Computed values

Within r2SCAN+SOC, barium hexafluorostannate (BaSnF6) (Fm-3m) is found to have a valence-band spin-orbit splitting ΔSO of 0.032 eV, a SOC-induced valence-band spin splitting of 0.00 meV, a valence-band linear Rashba/Dresselhaus spin-splitting coefficient of 0.00 eV Å, a spin splitting of the conduction band of 0.00 meV and a spin-splitting strength α in the conduction band of 0.00 eV Å.
ordered Na0.25Li0.75MgF3 (Im-3) was studied in r2SCAN+SOC, where its valence-band spin-orbit splitting ΔSO equals 0.014 eV, its SOC-induced valence-band spin splitting equals 0.00 meV, its valence-band linear Rashba/Dresselhaus spin-splitting coefficient equals 0.00 eV Å, its spin splitting of the conduction band equals 0.00 meV and its spin-splitting strength α in the conduction band equals 0.00 eV Å.